Calculated properties

## Zn3Sn5O8 [P4mm]
r2SCAN+rVV10 results
remark: doubtful: it includes the strain energy of another functional's geometry
enthalpy of formation: -1.32 eV atom⁻¹